MgGaAlSeSTe2 (P1), +1.5% (010) biaxial strain, out-of-plane dimension fixed / hybrid DFT (HSE06) / theoretical bandgap energy: 2.56 eV